* CuAl2PSe2 (I-4m2): DFT (LDA) (remark: doubtful) electron effective mass m* 0.25 m_0